Calculated properties

Q: What does DFT-PBEsol give for GaNiHf [P-62m] (r2SCAN-relaxed structure)?
A: The ballistic conductance per unit area across the (0001) plane is 0.579 ×10¹⁵ S/m², the ballistic conductance per unit area across the (10-10) plane is 0.0789 ×10¹⁵ S/m², the ballistic conductance per unit area across the (11-20) plane is 0.0788 ×10¹⁵ S/m² and the ballistic conductance per unit area across the (10-11) plane is 0.502 ×10¹⁵ S/m².

Task: estimate the HSE06 on r2SCAN geometries result for an In atom (bonded to 6 O; 3.72 Å from the defect) at interstitial H (charge -1; as H on metal; nearest metals Zn at 1.7 Å, In at 2.3 Å, In at 2.4 Å, In at 2.5 Å and In at 3.0 Å) in amorphous oxide with a metal composition of In:Ga:Zn = 4:1:1 (remark: such values missed their lab check, which had only other elements; a learned potential made the glass; usually not the lowest form at this charge; includes a lasting rearrangement of the glass; the sign means little, as η is near 1).
Answer: ¹¹⁵In quadrupolar coupling constant C_Q -111 MHz

Task: estimate the DD-PBE0 result for interstitial hydrogen in amorphous indium gallium oxide (In:Ga = 3:1) (over 32 sampled electron-trap-capable sites, EC − EF = 0 eV) (remark: a learned potential made the glass).
Answer: sites stable in the +1 charge state, as a share of all sites 100 %

Task: estimate the harmonic transition-state theory on RPBE//rev-vdW-DF2 result for the reaction cyclo[C(CH2CH3)(O)CHCHCHCHCH]* → PhEt* + O* on Mo(110) (PhEt: ethylbenzene).
Answer: log10 of the forward rate constant in s⁻¹ at 200 °C 11.1, log10 of the forward rate constant in s⁻¹ at 300 °C 11.5, log10 of the forward rate constant in s⁻¹ at 400 °C 11.7 and 300 °C reverse rate constant per site at unit coverages, log10(k/s⁻¹) -5.8

Task: estimate the rev-vdW-DF2//r2SCAN+rVV10 result for the reaction N-H* + HfCl4 → N-HfCl3* + HCl (first ligand exchange) on β-Si3N4(0001) terminated with 6.0 NH2 and 6.0 NH groups per nm² (surface cell area 1.50 nm²) (remark: not checked against measurements).
Answer: overall reaction energy, from separated reactants to separated products -0.03 eV, ΔE_rxn from the separated reactants to the separated products, at the most favourable site found -0.51 eV, E(adsorbed products) − E(separated reactants), before desorption -0.43 eV and product desorption energy 0.39 eV

Task: estimate the rev-vdW-DF2//r2SCAN+rVV10 result for HfCl4 adsorbed on a full inhibitor layer of 2,2,6,6-tetramethyl-3,5-heptanedione (enol) (bound by Hthd → C11H19O2* + ½ H2; 1.3 per nm²), less one molecule per cell, on bare W(110) surface (1.48 nm² surface unit cell) (remark: not checked against measurements).
Answer: energy of molecular adsorption, with negative values meaning bound -2.91 eV

Q: What does HSE06 on r2SCAN geometries give for an added Cs atom in a-InGaZnO4 (EF − E_VBM = Eg/2) (remark: not checked against measurements; a learned potential made the glass)?
A: The most stable charge state is 1 e.

Q: What does DFT (LDA) give for cobalt-doped HfO2, monoclinic P21/c polymorph, 3.12% cation-site substitution, 1.56% of O sites vacant as compensation (no applied stress, one SQS realization with cell contents Hf31CoO63) (remark: not checked against measurements; the gap is narrow, which makes responses unsure)?
A: The mean electronic dielectric constant is 5.02.

Task: estimate the r2SCAN+rVV10 result for AlEt3 adsorbed on Si(100)-(2×1), with one Cl on each dimer atom (coverage 0.85 per nm², reacted: split into AlC4H10Cl (with Cl from the surface, unbound) and C2H5 (on Si), 1 Al-C bond opened) (remark: not checked against measurements; counts from the monomer, though the vapour can be largely dimers; other products may be lower).
Answer: adsorption energy with surface reaction, referenced to the gas-phase molecule (exothermic negative) -1.70 eV

Q: What does rev-vdW-DF2//r2SCAN+rVV10 give for tetrakis(dimethylamido)hafnium adsorbed on a full inhibitor layer of butylphosphonic acid (bound by BuPO3H2 → PC4H10O3* + ½ H2; 5.6 per nm²) on clean TiN(100) (1.78 nm² surface unit cell) (remark: not checked against measurements; its electronic state is in doubt)?
A: The energy of molecular adsorption, with negative values meaning bound is -0.48 eV.

Task: estimate the rev-vdW-DF2 on r2SCAN+rVV10 geometries result for one Si atom on free-standing graphene with a divacancy (remark: r2SCAN+rVV10 missed the one such barrier measured; a trap on the path costs more to leave; only between two bound sites, not for getting free; partly strain, at r2SCAN+rVV10's lattice constant).
Answer: energy barrier for passing through the sheet from the landing site 0.43 eV

Task: estimate the r2SCAN on r2SCAN+rVV10 geometries result for a C atom (in C2H5Zn; bonded to 2 H, C and Zn) of reacted ZnEt2 (split into C2H5Zn (on O) and C2H5 (on Al)) on a-Al2O3 functionalized with OH at 7.2 groups/nm² (coverage 0.45 × 10¹⁴ cm⁻²) (remark: one small patch, and a learned potential made the glass; the surface is metastable, as it has a lower form; other products may be lower).
Answer: ground-state Bader charge of C -0.27 e, QTAIM charge of C in the presence of the core hole, including the hole's charge -1.13 e and increase in the adsorbate's Bader electron population with the core hole (an overestimate of the charge transfer) 0.17

Q: What does ωB97M-V//PBE0-D3(BJ) give for the gas-phase reaction SiH3(OH) → SiH2 + H2O (remark: not checked against measurements)?
A: The reaction enthalpy at 298 K is 303.5 kJ/mol, the Gibbs free energy change of the reaction at 298 K and 1 bar is 262 kJ/mol, the Gibbs free energy change of the reaction at 500 K and 1 bar is 234 kJ/mol and the Gibbs free energy change of the reaction at 700 K and 1 bar is 206 kJ/mol.

Q: What does rev-vdW-DF2 give for nickel substituted for one ruthenium atom 4.2 Å beneath the CsCl-type RuSi(110) surface terminated by both ruthenium and silicon (remark: this method missed its lab check on pure metals)?
A: The substitution energy relative to bulk Ru and ferromagnetic bulk Ni is 1.00 eV.

Task: estimate the rev-vdW-DF2 on r2SCAN+rVV10 geometries result for one He atom in organosilicate glass (SiCOH) with two methyl groups to three Si (modelled as Si27C18O45H54) (at one cell's bottleneck, in a ring of 13 Si and 13 O atoms, centred 1.48 Å from the nearest atom of the undisturbed glass, closest contact He to H 2.21 Å) (remark: not checked against measurements; the glass is a bond-switching model).
Answer: overall permeation barrier along the optimal minimum-energy path (MEP) through the glass, referenced to the isolated gas species 0.23 eV and ETS − E_min for diffusion (TS: highest point of the easiest path through the glass, min: lowest-energy site) 0.29 eV

Q: What does DFT (r2SCAN) give for the (110)-oriented all-bcc W/Ta/W sandwich with a spacer of 7 Ta monolayers (stack given from the bottom up, maximum strain 2.7%, parallel close-packed rows) (remark: an idealized interface)?
A: The σ_Bader(W, bottom) is -3.1 e/nm², the net Bader charge per unit area of the Ta is 6.3 e/nm² and the electrons lost per unit area by the upper W (Bader analysis, negative if gained) is -3.1 e/nm².

Q: What does transition-state theory on HSE06-D3(BJ)//r2SCAN+rVV10 give for the reaction O-H* + Hf(MeCp)2Me2 → O-Hf(MeCp)2Me* + CH4 (Hf(MeCp)2Me2 = dimethylbis(methylcyclopentadienyl)hafnium) at a full inhibitor layer of (dimethylamino)trimethylsilane (bound by SiMe3(NMe2) + H* → SiC3H9* + C2H7N; 2.5 per nm²), less one molecule per cell, on amorphous HfO2 with 6.7 OH per nm² (1.19 nm² cell, gas at 10 Pa) (remark: not checked against measurements; one patch of a glass that a learned potential made; other bonds change too; with estimated vibrations)?
A: The log10 of the site-normalised net rate (s⁻¹) at 150 °C, parallel reactions not considered is -6.2, the log10 of the site-normalised net rate (s⁻¹) at 250 °C, parallel reactions not considered is -5.4 and the log10 of the site-normalised net rate (s⁻¹) at 350 °C, parallel reactions not considered is -5.0.

Q: What does TASK give for the oxygen vacancy (V_O) after addition of H and F, in the interfacial region of amorphous SiO2 on amorphous InGaZnO4 (model 2) (a-SiO2 side of interface 1, d = 0.4 Å) (remark: one site in one model; includes a wider rearrangement of the stack; its depth differs with its charge; the same calculation in HSE06 missed its lab check)?
A: The (+2/0) charge transition level above the VBM of amorphous InGaZnO4 is 2.04 eV.

Q: What does RPBE//rev-vdW-DF2 give for SiCl3OCH(CH3)2 adsorbed on C54-TiSi2(111) with Si termination (remark: the same calculation in rev-vdW-DF2 missed its lab check)?
A: The binding energy to the surface (negative if bound) is 0.30 eV and the formation energy against CH4(g), H2O(g), SiH4(g), HCl(g) and H2(g) is 0.06 eV.

Task: estimate the DFT-PBEsol result for Cd at the Σ5 (210)[001] symmetric tilt grain boundary in fcc Al (one solute atom per 0.89 nm²) (remark: only its sign in r2SCAN was checked against measurements).
Answer: Rice-Wang change in work of separation per solute atom, solute left in its as-cleaved position (negative if embrittling) -0.29 eV

Q: What does r2SCAN-D4//ωB97X-D3(BJ) give for gas-phase ZnCl(O2CH) fragmentation yielding ZnCl and O2CH (remark: not checked against measurements)?
A: The bond strength (BDE, 0 K) is 4.10 eV.

Task: estimate the CCSD(T)//ωB97X-D3(BJ) result for the gas-phase dissociative electron attachment e⁻ + GaMe(SMe) → Ga(SMe)⁻ + CH3 (remark: not checked against measurements).
Answer: thermochemical threshold Eth(0 K) 0.83 eV

Q: What does optB88-vdW//rev-vdW-DF2 give for dissociation of adsorbed B2 into 2 B adatoms on the Si-terminated NiSi2(111) surface (remark: not checked against measurements)?
A: The ΔEr (each adsorbed species calculated separately) is 1.03 eV.

Q: What does B3LYP-D4/C-PCM give for the second transition state in the aqueous cleavage of the Al-N bond of Al(OH)2(H2O)-NHAl(OH)2(H2O) (a cluster model of AlN) by H2PO4⁻ (3 further explicit waters, etchant at 1 mol/L, a path on which the metal first binds the new group; at this point: Al-N breaks)?
A: The Al–N(leaving group) distance is 2.908 Å and the modulus of the imaginary frequency ωi is 108 cm⁻¹.

Task: estimate the RPBE on r2SCAN geometries result for Cu_i migration in TaTiN2 [I41/amd] (ordered alloy) (remark: not checked against measurements).
Answer: activation energy for migration in the [100] direction 0.67 eV, migration energy for three-dimensional diffusion 0.76 eV and formation energy of the highest transition state for Cu migration, referenced to bulk Cu 7.91 eV

Q: What does r2SCAN+rVV10 give for atomic N adsorbed on α-cristobalite SiO2(101) with 4.9 single silanols per nm² (coverage of 0.61 × 10¹⁴ cm⁻²) (remark: at best metastable, as a reacted form is lower in r2SCAN+rVV10; a bond of the surface opens)?
A: The min. d(N–Si), adsorbate N to surface Si is 1.76 Å and the min. d(N–O), adsorbate N to surface O is 1.39 Å.

Task: estimate the ωB97M-V on a saddle from the learned potential OrbMol-v2 result for the homogeneous gas reaction in which Rh(CH2CHCH2)3 and AlH3 swap ligands to yield RhH(CH2CHCH2)2 and AlH2(CH2CHCH2) (remark: not checked against measurements; DFT didn't confirm this saddle).
Answer: transition-state energy without ZPE or thermal corrections vs. the free reactants (singlet route, step 2 of 2) -48.0 kJ/mol

Task: estimate the rev-vdW-DF2 result for the reaction Al(Me-amd)I* → AlI* + Me-amd* on Al-terminated θ-CuAl2(001) (Me-amd: N,N'-dimethylacetamidinate).
Answer: r(Al···N) of the scissile bond in the transition structure 2.68 Å, magnitude of the imaginary frequency at the transition state in the rigid-slab approximation 43 cm⁻¹ and change in forward activation energy on including zero-point energy 0.00 eV

Task: estimate the r2SCAN+rVV10//PBE0-D3(BJ) result for the gas-phase reaction HfBr3 → HfBr2 + Br (remark: not checked against measurements).
Answer: reaction enthalpy at 298 K 456.8 kJ/mol

Q: What does ωB97M-V without VV10//ωB97X-D3(BJ) give for gaseous TiHCl (name: chlorohydridotitanium) (remark: not checked against measurements)?
A: The mean static electronic polarisability is 9.46 Å³.

Q: What does r2SCAN+rVV10 give for an O vacancy near the interface of amorphous Al2O3 on bixbyite In2O3(001) (0.1 Å into the bixbyite In2O3 from interface 2, total charge 0, reaction: the O vacancy + H2 → 2 H on its cations) (remark: one path at one site in one model; may include a change elsewhere in the stack; more than one step, with one saddle converged; not checked against measurements)?
A: The ΔE‡ (forward) is 0.89 eV and the reverse barrier is 1.63 eV.

Task: estimate the ωB97M-V/C-PCM//B3LYP-D4 result for the aqueous cleavage of the Hf-O bond of Hf(OH)3-OHf(OH)3 (a cluster model of HfO2) by oxalic acid (plus 3 explicit H2O, etchant conc. 1 M, route beginning with attachment of the incoming group to the metal) (remark: this method missed its lab check; no saddle was found, so a constrained structure stands in for it; includes the metal's uptake of water; the metal may hold too few waters; forms with a further bridge, which can be much lower, were left out).
Answer: Gibbs free energy of TS3 (Hf-O bond cleavage) relative to the separated reactants at 25 °C -96.4 kJ/mol